DFT results

Q: What does DFT (r2SCAN) give for ZnHf2 in I4/mmm?
A: The shear modulus is 65 GPa and the elastic modulus is 166 GPa.